First-principles data

Co3 Pd1 Si4 Ti1 V3 (space group Pm) / SevenNet-l3i5 (machine-learned potential) / aggregate shear-wave velocity V<sub>S</sub> 3.114 km s⁻¹ / Debye temperature derived from elastic moduli 444.8 K
Co1 Hf6 Ni3 Si6 (space group Cm) / SevenNet-l3i5 (machine-learned potential) / aggregate shear-wave velocity V<sub>S</sub> 2.550 km s⁻¹ / Debye temperature derived from elastic moduli 343.3 K
Cd1 Hg1 Se4 Zn2 (space group P-42m) / PET-OMAD-S+D3(BJ) (machine-learned potential) / aggregate shear-wave velocity V<sub>S</sub> 1.759 km s⁻¹ / Debye temperature derived from elastic moduli 203.1 K
Cd2 S1 Se3 Zn2 (space group Pm) / DFT-PBEsol / aggregate shear-wave velocity V<sub>S</sub> 1.970 km s⁻¹ / Debye temperature derived from elastic moduli 227.3 K
ordered GaAs<sub>0.25</sub>P<sub>0.75</sub> (space group P-43m) / GFN1-xTB (tight binding) / aggregate shear-wave velocity V<sub>S</sub> 2.924 km s⁻¹ / Debye temperature derived from elastic moduli 341.7 K
ordered Hf<sub>0.5</sub>Zr<sub>2.5</sub>N<sub>4</sub> (space group R-3m) / PET-MAD-S 1.6 (machine-learned potential) / aggregate shear-wave velocity V<sub>S</sub> 3.865 km s⁻¹ / Debye temperature derived from elastic moduli 540.7 K
Ge2 Hg1 Mg3 Se8 (space group C2) / PET-OMat-S (machine-learned potential) / aggregate shear-wave velocity V<sub>S</sub> 1.820 km s⁻¹ / Debye temperature derived from elastic moduli 200.5 K
Ag1 As2 Au1 K4 (space group C2/m) / PET-OMAD-S+D3(BJ) (machine-learned potential) / aggregate shear-wave velocity V<sub>S</sub> 1.788 km s⁻¹ / Debye temperature derived from elastic moduli 198.6 K
Br2 Cl1 Cs1 Sr1 (space group Pm) / DFT-PBEsol / aggregate shear-wave velocity V<sub>S</sub> 1.367 km s⁻¹ / Debye temperature derived from elastic moduli 134.2 K
Cd2 Hg3 Te6 Zn1 (space group P1) / MACE-MPA-0 (machine-learned potential) / aggregate shear-wave velocity V<sub>S</sub> 1.464 km s⁻¹ / Debye temperature derived from elastic moduli 148.6 K
Cd2 Ge1 O8 Sn1 Zn2 (space group Pmm2) / MACE-MPA-0+D3(BJ) (machine-learned potential) / aggregate shear-wave velocity V<sub>S</sub> 2.756 km s⁻¹ / Debye temperature derived from elastic moduli 396.8 K
Y4O4TeSe (space group Cmmm) / DFT-PBE / aggregate shear-wave velocity V<sub>S</sub> 2.470 km s⁻¹ / Debye temperature derived from elastic moduli 310.2 K
La1 Pb1 Sn2 (space group P4/mmm) / DFT-PBE / aggregate shear-wave velocity V<sub>S</sub> 1.699 km s⁻¹ / Debye temperature derived from elastic moduli 184.0 K
Al1 Ga1 In2 P4 (space group Pm) / PET-MAD-S 1.6 (machine-learned potential) / aggregate shear-wave velocity V<sub>S</sub> 3.076 km s⁻¹ / Debye temperature derived from elastic moduli 358.9 K
Ca1 Ir1 O1 S2 (space group Cmcm) / SevenNet-l3i5 (machine-learned potential) / aggregate shear-wave velocity V<sub>S</sub> 2.219 km s⁻¹ / Debye temperature derived from elastic moduli 288.3 K
magnesium metaphosphate (MgP<sub>2</sub>O<sub>6</sub>) (space group C2/m) / DFT (LDA) / aggregate shear-wave velocity V<sub>S</sub> 4.097 km s⁻¹ / Debye temperature derived from elastic moduli 607.1 K